Computed values

1. Li2PbGeS3Se (Cmc21), Cm order with 39% unlike pairs: SCAN+rVV10 (remark: doubtful: it includes the strain energy of another functional's geometry) energy relative to the Cm ordering with 50% unlike pairs 1.201 meV per atom
2. ordered SnS0.5Se1.5 (C2/m), C2/m order with 39% unlike pairs: r2SCAN0 (remark: doubtful: it includes the strain energy of another functional's geometry) energy relative to the Cm ordering with 50% unlike pairs -1.291 meV per atom
3. In4TeSeS2 (P1), Cm order with 60% unlike pairs: MACE-MPA-0+D3(BJ) (machine-learned potential) energy relative to the Cm ordering with 50% unlike pairs 3.276 meV per atom
4. Ag2CdSiSeTe3 (Aem2), Cm order with 42% unlike pairs: rSCAN (remark: doubtful: it includes the strain energy of another functional's geometry) energy relative to the Cm ordering with 50% unlike pairs 1.001 meV per atom